Formula & System & Method & Result \\
\hline
Hf$_{0.5}$Zr$_{0.5}$O$_{2}$ with the monoclinic P21/c structure, Sc acceptors on 6.25% of the cation sublattice, O-site vacancies (1.56%) providing charge compensation & in-plane lattice fixed to the polar phase's (001) plane at -1% biaxial strain, most stable orientation of this phase, one Hf$_{15}$Zr$_{15}$Sc$_{2}$O$_{63}$ special quasirandom structure & r²SCAN+rVV10 & effective coordination number around Sc 6.2; mean bond distance of Sc to its bonded neighbours 2.118 Å; effective coordination number around Hf 6.6; mean bond distance of Hf to its bonded neighbours 2.114 Å; effective coordination number around Zr 6.6; mean bond distance of Zr to its bonded neighbours 2.127 Å \\
antipolar orthorhombic (Pbca) ZrO2 with Sc on 6.25% of the cation sites and compensating vacancies on 1.56% of the O sites & clamped to the polar phase's (111) plane at -2% biaxial strain, in its own lowest orientation, one quasi-random Zr30Sc2O63 cell & r²SCAN+rVV10 & effective coordination number around Sc 6.3; mean bond distance of Sc to its bonded neighbours 2.125 Å; effective coordination number around Zr 6.7; mean bond distance of Zr to its bonded neighbours 2.132 Å; effective coordination number around O 3.4; mean bond distance of O to its bonded neighbours 2.130 Å \\